Simulation summary

Calculations on interstitial oxygen in amorphous indium gallium zinc oxide (In:Ga:Zn = 3:1:1) (at a site where it rests at charge 0 as a peroxide ion, with O bonded to Zn at 2.00 Å, In at 2.19 Å, In at 2.21 Å, and O bonded to In at 2.33 Å, In at 2.42 Å, Zn at 2.50 Å, In at 2.55 Å) with HISS (remark: a learned potential made the glass; not checked against measurements, and a related check on crystals missed; a single hole may be bound too weakly; one site in one model; includes a lasting rearrangement of the glass) yield a transition level below conduction band (-1/-2) of 1.32 eV and a transition level above valence band (-1/-2) of 1.69 eV.
With HSE06, we obtain for the N_O defect in a-Ga-Zn-O (Ga/Zn = 1/2) (first shell of the O site before the defect is introduced: Ga at 1.85 Å, Zn at 2.01, 2.01 and 2.10 Å) (remark: a learned potential made the glass; not checked against measurements, and a related check on crystals missed; a single hole may be bound too weakly; one site in one model; may include the glass's own relaxation) a transition level below conduction band (+1/0) of 1.45 eV, a transition level below conduction band (0/-1) of 1.74 eV, a transition level above valence band (+1/0) of 1.34 eV and a transition level above valence band (0/-1) of 1.05 eV.
Calculations on Cl on N's site beside Cl on N's site in free-standing monolayer h-BN with r²SCAN+rVV10 with spin–orbit coupling (remark: the same atoms are lower as another defect; the conduction band edge is a weakly bound state; an unsure charge correction; such values missed their lab check) yield a transition level below conduction band (+2/+1) of 6.12 eV and a transition level below conduction band (-1/-2) of -0.63 eV.
Calculations on O interstitial in amorphous In-Zn-O (In:Zn = 2:1) (at a site where it rests at charge 0 as a peroxide ion, with O bonded to Zn at 2.02 Å, In at 2.31 Å, and O bonded to In at 2.12 Å, Zn at 2.15 Å, Zn at 2.16 Å) with HISS (remark: a learned potential made the glass; not checked against measurements, and a related check on crystals missed; a single hole may be bound too weakly; one site in one model; includes a lasting rearrangement of the glass; a lower form of another sort isn't counted) yield a transition level below conduction band (-1/-2) of 1.58 eV and a transition level above valence band (-1/-2) of 1.16 eV.